DFT results

We ran GGA-PBE on the (11-20) surface of MgZnO2 [R3m] (8.2 Å film) and found that its mean distance to the nearest neighbour is 1.941 Å, its distance between the film's outermost nuclei is 6.585 Å and its shortest distance between two atoms is 1.872 Å.
When the (112̄0) facet of GaAl₃N₄ [P3m1, no. 156] (4.7 Å thick film) is calculated with GGA-PBEsol, the mean distance to the nearest neighbour is 1.835 Å, the distance between the film's outermost nuclei is 3.259 Å and the shortest distance between two atoms is 1.792 Å.
When the (010) surface of ZrTi5N6 [C2/m] (4.6 Å film) is calculated with GGA-PBE, the mean distance to the nearest neighbour is 2.082 Å, the distance between the film's outermost nuclei is 3.043 Å and the shortest distance between two atoms is 2.038 Å.
When the (11-20) surface of LiGaTe2 [R3m] (11.0 Å film) is calculated with GGA-PBE, the mean distance to the nearest neighbour is 2.598 Å, the distance between the film's outermost nuclei is 9.976 Å and the shortest distance between two atoms is 2.487 Å.